Computed values

formula; symmetry; functional; remark; enthalpy of mixing ΔH_mix from the Pm-3m end members AlF3 and AlCl3 [meV/atom]
Al2Cl3F3; Fmmm; r2SCAN; doubtful: the cell and its end members may not have kept one structure; 76.10
Al2ClF5; No. 139; PBEsol; doubtful: the cell and its end members may not have kept one structure; 81.30